Calculated properties

Fe at a Σ = 19 (116)[1-10] symmetric tilt GB in body-centred cubic Mo, one segregated atom for every 0.61 nm² of boundary; RPBE (remark: only its sign in r2SCAN was checked against measurements); change in ideal work of separation per segregant atom, Rice-Wang thermodynamic model, segregant at its most favourable site on either fracture surface (negative if embrittling): 0.21 eV
Ga impurity at the fcc-Cu Σ13(320)[001] STGB, one segregated atom for every 0.69 nm² of boundary; RPBE (remark: only its sign in r2SCAN was checked against measurements); change in ideal work of separation per segregant atom, Rice-Wang thermodynamic model, segregant at its most favourable site on either fracture surface (negative if embrittling): -0.23 eV
phosphorus on Ru sites in the RuAl(110) / N-terminated TiN(111) coincidence interface, 1.64 nm² of interface per solute atom, surface cell ratio 13:21, relative rotation 11.3°, residual TiN strain 1.7% / -1.2%; RPBE (remark: the same calculation in r2SCAN missed its lab check; an idealized interface, with no sites tried inside the TiN); change in ideal work of separation per segregant atom, Rice-Wang thermodynamic model, segregant on the RuAl fracture surface (negative if embrittling): -0.63 eV
Ru(0001)/Ti(0001) coincidence interface with a solute Sn atom, 1 solute per 1.01 nm², 16:13 surface unit cell match, twist angle 13.9°, Ti strain 2.2% and 2.2%; PBEsol (remark: the same calculation in r2SCAN missed its lab check; an idealized interface, with no sites tried inside the Ti; the conductor would break within itself first); Rice-Wang embrittlement energy per solute atom, signed negative for embrittlers and positive for cohesion enhancers, solute ending up on the Ti fracture surface: -0.93 eV
phosphorus substituted on a Si site at the CSL interface between C54-type TiSi2(001) and bilayer graphene, coverage one atom per 0.59 nm², 1:4 matching of surface cells, rotation 0.1°, graphene strain -2.8% and -3.4%, lattice setting a ≤ b ≤ c; r2SCAN+rVV10 (remark: the same calculation in r2SCAN missed its lab check; an idealized interface, with no sites tried inside the graphene; the fracture surfaces are metastable); change in ideal work of separation per segregant atom, Rice-Wang thermodynamic model, segregant on the TiSi2 fracture surface (negative if embrittling): 0.15 eV; change in work of separation per unit area, solute on the TiSi2 fracture surface: 0.04 J/m^2
Ru substituting for Ni at the coincidence interface of NiAl(110) with Ru(0001), 1 solute per 0.93 nm², 8:15 surface unit cell match, twist angle 30°, Ru strain -0.2% and -2.2%; PBEsol (remark: the same calculation in r2SCAN missed its lab check; an idealized interface, with no sites tried inside the Ru; the conductor would break within itself first); change in ideal work of separation per segregant atom, Rice-Wang thermodynamic model, segregant on the NiAl fracture surface (negative if embrittling): 0.16 eV
C-for-Si substitution at the B20 CoSi(001)‖TaN(0001) (WC type, Ta-terminated) coincidence interface, 1.54 nm² of interface per solute atom, surface cell ratio 8:21, relative rotation 0°, residual TaN strain -0.5% / -1.5%; PBEsol (remark: the same calculation in r2SCAN missed its lab check; an idealized interface, with no sites tried inside the TaN; the interface was relaxed in a higher electronic state; the conductor would break within itself first); change in ideal work of separation per segregant atom, Rice-Wang thermodynamic model, segregant on the TaN fracture surface (negative if embrittling): 1.12 eV
Mg substituting for Co at the coincidence interface of Si-terminated CoSi2(111) with Ta-terminated WC-type TaN(0001), one solute atom per 0.86 nm², matched at 7:12 surface cells, rotated by 10.9°, TaN strained by -2.2% and -2.2%; RPBE (remark: the same calculation in r2SCAN missed its lab check; an idealized interface, with no sites tried inside the TaN; the conductor would break within itself first); change in ideal work of separation per segregant atom, Rice-Wang thermodynamic model, segregant on the TaN fracture surface (negative if embrittling): -0.85 eV
titanium at the coincidence-lattice interface between the (111) face of Ir and the (001) face of TiN, 1.02 nm² of interface per solute atom, surface cell ratio 16:11, relative rotation 4.3°, residual TiN strain 3.6% / 0.3%; RPBE (remark: the same calculation in r2SCAN missed its lab check; an idealized interface, with no sites tried inside the TiN); Rice-Wang embrittlement energy per solute atom, signed negative for embrittlers and positive for cohesion enhancers, solute ending up on the Ir fracture surface: -0.11 eV
Ru substituting for Al at the Σ5 (210)[001] symmetric tilt grain boundary in CsCl-type NiAl, one solute atom per 0.73 nm²; RPBE (remark: not checked against measurements); change in ideal work of separation per segregant atom, Rice-Wang thermodynamic model, segregant at its most favourable site on either fracture surface (negative if embrittling): 0.76 eV
substitutional Ti (for Al) at the NiAl(110)‖Ta(110) coincidence interface with bcc Ta, 1 solute per 0.70 nm², 2:3 surface unit cell match, twist angle 0°, Ta strain 0.1% and 0.1%; RPBE (remark: the same calculation in r2SCAN missed its lab check; an idealized interface, with no sites tried inside the Ta; the conductor would break within itself first); change in ideal work of separation per segregant atom, Rice-Wang thermodynamic model, segregant on the NiAl fracture surface (negative if embrittling): -0.07 eV
Ti substituting for Al at the Σ11 (113)[1-10] symmetric tilt grain boundary in L12 Al3Sc, one solute atom per 1.11 nm²; r2SCAN (remark: not checked against measurements); effect of solute on work of separation, per solute atom, Rice-Wang (positive = cohesion-enhancing, negative = embrittling), without solute rearrangement to other surface sites: 1.39 eV; W_sep(segregated) − W_sep(clean), as-cleaved solute position: 0.20 J/m^2; surface segregation energy from a substitutional site in bulk Al3Sc, solute left at its as-cleaved site (negative if bound): 1.10 eV